- rhombohedral lanthanum aluminate, La-site vacancy next to H in an interstitial position, charge -2: r2SCAN net atomic charge from Bader analysis for one O atom 3.6 Å from the center of the defect -1.55 e, net atomic charge from Bader analysis for one Al atom 3.8 Å from the center of the defect 2.52 e
- beta-gallium oxide (space group #12), Al incorporated on the Ga sublattice, charge 0, on the Ga site with 6 O at 1.94 to 2.07 Å, atom: O with 2 Ga at 1.84 to 1.95 Å and 1 Al at 1.88 Å, 1.9 Å from the defect: r2SCAN ground-state q_Bader(O) -1.40 e, shift in the QTAIM atomic charge of O from its value in the defect-free crystal -0.10 e
- aluminum nitride, Ge incorporated on the Al sublattice next to O incorporated on the N sublattice, charge 0, atom: O with 3 Al at 1.79 to 1.81 Å, part of the defect: r2SCAN ground-state q_Bader(O) -1.73 e
- bare (-111) surface of monoclinic HfO2, surface O atom (bonded to 3 Hf, and to Mo of the adsorbate; 0.6 Å below the adsorbate-free surface's top heavy atom) beside the adsorbed product of the step MoF6 → MoF5* + F*, coverage 0.76 per nm²: r2SCAN on r2SCAN+rVV10 geometries (remark: the product may have lower forms) ground-state partial charge on O from Bader analysis -1.28 e, QTAIM charge of O in the presence of the core hole, including the hole's charge -0.81 e
- alpha-alumina (space group #167), Ge incorporated on the Al sublattice next to Si incorporated on the Al sublattice, charge -2: r2SCAN mean Bader charge on 3 O atoms at 1.8 Å from the defect centre -1.67 e, mean Bader charge on 3 O atoms at 2.5 Å from the defect centre -1.60 e, net atomic charge from Bader analysis for one Al atom 3.2 Å from the center of the defect 2.52 e, mean Bader charge on 3 O atoms at 3.4 Å from the defect centre -1.64 e, mean Bader charge on 3 O atoms at 4.1 Å from the defect centre -1.69 e, net atomic charge from Bader analysis for one Al atom 4.4 Å from the center of the defect 2.51 e
- a-SiO2 with OH coverage of 4.1 nm⁻², surface O atom (bonded to Si, and to Al of the adsorbate; 0.4 Å below the adsorbate-free surface's top heavy atom) beside reacted Al(NMe2)3 (turned into C6H20AlN3 (with H2 from the slab, on O)), coverage 0.69 per nm²: r2SCAN on r2SCAN+rVV10 geometries (remark: one small patch, and a learned potential made the glass; the surface is metastable, as it has a lower form; other products may be lower) ground-state partial charge on O from Bader analysis -1.62 e, QTAIM charge of O in the presence of the core hole, including the hole's charge -0.88 e
- (0001)-oriented β-Si3N4 with surface concentrations of 6.0 × 10¹⁴ NH2/cm² and 6.0 × 10¹⁴ NH/cm², O atom (in C5MoO5; bonded to C; 5.4 Å above the adsorbate-free surface's top heavy atom) of the adsorbed product of the step Mo(CO)6 → Mo(CO)5* + CO, coverage 0.67 per nm²: r2SCAN on r2SCAN+rVV10 geometries (remark: the product may have lower forms) ground-state partial charge on O from Bader analysis -1.16 e, QTAIM charge of O in the presence of the core hole, including the hole's charge -0.68 e, adsorbate Bader electron gain in the core-hole state (overstates charge transfer) 0.12
- 4H-SiC(0001) surface whose top silicon atoms each carry one chemisorbed OH, surface O atom (bonded to Si; accepting 2 H bonds from O; level with the adsorbate-free surface's top heavy atom) beside reacted 1,3-dimethylimidazol-2-ylidene (turned into C5H9N2 (with H from the slab, with no bond to the surface)), coverage 1.02 per nm²: r2SCAN on r2SCAN+rVV10 geometries (remark: an idealized termination; other products may be lower) ground-state partial charge on O from Bader analysis -1.53 e, QTAIM charge of O in the presence of the core hole, including the hole's charge -0.88 e
- pristine surface of amorphous InGaZnO4, surface O atom (bonded to 3 Zn, and to Al of the adsorbate; 1.6 Å below the adsorbate-free surface's top heavy atom) beside reacted AlEt3 (split into C4H10Al (on O) and C2H5 (on Ga)), coverage 0.86 per nm²: r2SCAN on r2SCAN+rVV10 geometries (remark: one small patch, and a learned potential made the glass; other products may be lower) ground-state partial charge on O from Bader analysis -1.36 e, QTAIM charge of O in the presence of the core hole, including the hole's charge -0.85 e
- zinc oxide, Mg incorporated on the Zn sublattice next to Na incorporated on the Zn sublattice, charge -1, atom: O with 1 Mg at 1.91 Å, 2 Zn at 1.91 Å and 1 Na at 2.18 Å, 1.9 Å from the defect: r2SCAN ground-state q_Bader(O) -1.39 e, shift in the QTAIM atomic charge of O from its value in the defect-free crystal -0.12 e
- adsorbate-free (111) surface of CoSi2 with Si/Co/Si as its top three atomic layers, O atom (bonded to C; O-C 1.18 Å) of intact adsorbed CoCp(CO)2, coverage 0.91 per nm²: r2SCAN on r2SCAN+rVV10 geometries (remark: partly dissociated, with a bond stretched by over 18%) ground-state partial charge on O from Bader analysis -1.17 e, QTAIM charge of O in the presence of the core hole, including the hole's charge -0.76 e, adsorbate Bader electron gain in the core-hole state (overstates charge transfer) 0.88
- baddeleyite (zirconia), Pb incorporated on the Zr sublattice, charge -2: r2SCAN mean Bader charge on 2 O atoms at 2.3 Å from the defect centre -1.27 e, mean Bader charge on 2 O atoms at 2.4 Å from the defect centre -1.30 e, mean Bader charge on 2 O atoms at 2.5 Å from the defect centre -1.33 e, net atomic charge from Bader analysis for one O atom 2.6 Å from the center of the defect -1.34 e, net atomic charge from Bader analysis for one Zr atom 3.4 Å from the center of the defect 2.63 e, mean Bader charge on 4 Zr atoms at 3.5 Å from the defect centre 2.65 e